Calculated properties

NiGaTe [R-3m, rhombohedral]; r2SCAN+rVV10; stiffness matrix element C$_{11}$ 115 GPa; stiffness matrix element C$_{12}$ 51.1 GPa; stiffness matrix element C$_{13}$ 30.9 GPa; stiffness matrix element C$_{33}$ 61.8 GPa; stiffness matrix element C$_{44}$ 18.1 GPa; stiffness matrix element C$_{14}$ 8.2 GPa
Y$_4$MgCr$_3$O$_{12}$ [P-1, triclinic]; r2SCAN+U; stiffness matrix element C$_{45}$ 2.3 GPa; stiffness matrix element C$_{46}$ -0.4 GPa; stiffness matrix element C$_{56}$ 2.1 GPa
LaAuZn11 [C2/m]; DFT (r2SCAN); stiffness matrix element C$_{11}$ 143 GPa; stiffness matrix element C$_{12}$ 63.2 GPa; stiffness matrix element C$_{13}$ 65.8 GPa; stiffness matrix element C$_{22}$ 153 GPa; stiffness matrix element C$_{23}$ 63.4 GPa; stiffness matrix element C$_{33}$ 154 GPa
BaRu$_2$BP [I4mm, tetragonal]; DFT (r2SCAN); stiffness matrix element C$_{11}$ 227 GPa; stiffness matrix element C$_{12}$ 72.3 GPa; stiffness matrix element C$_{13}$ 51.2 GPa; stiffness matrix element C$_{33}$ 112 GPa; stiffness matrix element C$_{44}$ 28.0 GPa; stiffness matrix element C$_{66}$ 111 GPa
Y$_2$Co$_2$Al [C2/c, monoclinic]; DFT (r2SCAN); stiffness matrix element C$_{46}$ -0.8 GPa
MoRu$_3$ [Pmmn, orthorhombic]; DFT (r2SCAN); stiffness matrix element C$_{44}$ 153 GPa; stiffness matrix element C$_{55}$ 174 GPa; stiffness matrix element C$_{66}$ 170 GPa
Sr7In3O2 [Cmmm]; DFT (r2SCAN); stiffness matrix element C$_{11}$ 66.9 GPa; stiffness matrix element C$_{12}$ 25.2 GPa; stiffness matrix element C$_{13}$ 30.8 GPa; stiffness matrix element C$_{22}$ 65.0 GPa; stiffness matrix element C$_{23}$ 25.0 GPa; stiffness matrix element C$_{33}$ 67.9 GPa
ZrPd6Au [P4/mmm]; DFT (r2SCAN); stiffness matrix element C$_{11}$ 274 GPa; stiffness matrix element C$_{12}$ 101 GPa; stiffness matrix element C$_{13}$ 158 GPa; stiffness matrix element C$_{33}$ 229 GPa; stiffness matrix element C$_{44}$ 87.9 GPa; stiffness matrix element C$_{66}$ 31.2 GPa
CaMgZnIn [F-43m]; DFT (r2SCAN); stiffness matrix element C$_{11}$ 61.9 GPa; stiffness matrix element C$_{12}$ 35.8 GPa; stiffness matrix element C$_{44}$ 37.7 GPa
LaNiGa$_3$ [I4mm, tetragonal]; DFT (r2SCAN); stiffness matrix element C$_{11}$ 160 GPa; stiffness matrix element C$_{12}$ 39.9 GPa; stiffness matrix element C$_{13}$ 71.2 GPa; stiffness matrix element C$_{33}$ 145 GPa; stiffness matrix element C$_{44}$ 53.0 GPa; stiffness matrix element C$_{66}$ 47.2 GPa
HfPd$_6$Al$_5$ [Immm, orthorhombic]; DFT (r2SCAN); stiffness matrix element C$_{11}$ 247 GPa; stiffness matrix element C$_{12}$ 157 GPa; stiffness matrix element C$_{13}$ 95.5 GPa; stiffness matrix element C$_{22}$ 199 GPa; stiffness matrix element C$_{23}$ 152 GPa; stiffness matrix element C$_{33}$ 257 GPa
Ti$_5$C$_4$O [R-3m, rhombohedral]; DFT (r2SCAN); stiffness matrix element C$_{11}$ 496 GPa; stiffness matrix element C$_{12}$ 119 GPa; stiffness matrix element C$_{13}$ 134 GPa; stiffness matrix element C$_{33}$ 463 GPa; stiffness matrix element C$_{44}$ 156 GPa; stiffness matrix element C$_{14}$ -3.3 GPa